At the DFT-PBE level, H3C–Si–O–Si(O)(O)–OH dimers at +2% strain shows a destabilisation due to strain and steric congestion of 0.15 eV per dimer and an ionization potential (IP) of 4.26 eV.
According to DFT-PBE, the H3C-Si-CH2-Si-OH dimer structure has a destabilisation due to strain and steric congestion of 0.72 eV per dimer and an ionization potential (IP) of 3.61 eV.
According to DFT-PBE, the CH2-bridged dimer H-Si(O)(O)-CH2-Si-F (strain = −1%) has a destabilisation due to strain and steric congestion of 0.73 eV per dimer and an ionization potential (IP) of 4.42 eV.